Calculated properties

At the DFT (LDA) level, AlN:Y (33.3 cat%), layered hexagonal structure with the layers fixed flat (in-plane cell vectors of the wurtzite phase's (0001) plane scaled by +3% biaxial strain, one special quasi-random Al32Y16N48 cell) (remark: not checked against measurements) shows a lattice constant a of 3.424 Å and a lattice constant c of 4.584 Å. According to DD-PBE0 on HSE06 geometries, a complex of a Ga-on-Zr substitution and a vacancy on the O sublattice in monoclinic zirconium dioxide (charge -2, spin 1/2, on the O site with 3 Zr at a mean 2.09 Å, about C1 symmetry, nucleus: O with 3 Zr at 2.04 to 2.18 Å, 3.82 Å from the atom with the most spin) has an isotropic ¹⁷O hyperfine coupling a of -6.16 MHz, an axial ¹⁷O hyperfine coupling b (A∥ = a + 2b) of -0.77 MHz, a quadrupole coupling eQVzz/h of ¹⁷O of 0.97 MHz and a net spin on the atom (in its Voronoi cell) of 0.015 electrons. According to PBEsol on rescaled r2SCAN geometries, the V_Al–Br complex in RuAl (ruthenium aluminide) [Pm-3m, no. 221] (Br adjacent to 8 Ru and 6 Al, including the cost of creating the vacancy, HBr as Br source with H2 as by-product, elemental reservoir for the removed Al) (remark: not checked against measurements) has a solution energy (without zero-point energy) of 4.18 eV and a solution energy (with zero-point energy from r2SCAN) of 4.18 eV. According to transition-state theory on r2SCAN+rVV10, the reaction Ga-O + NH3 → Ga-NH2 + H-O of one molecule with one Ga-O bond in amorphous-phase Ga2O3 (scission of a representative 1.84 Å bond, with 4 O around the attacked gallium and 3 Ga around the leaving oxygen, whose other bonds lie 114° and 114° from it) (remark: not checked against measurements; a learned potential made the glass; other bonds change too; the search is unsure in glasses with a metal; the attacked bond doesn't fully break; includes a lasting rearrangement of the glass; no tunnelling or back reaction) has a log10 of the rate per bond in s⁻¹ (in equilibrium with the gas at 1 bar, 400 °C) of -14.0 and a log10 of the rate per bond in s⁻¹ (in equilibrium with the gas at 1 bar, 900 °C) of -6.0.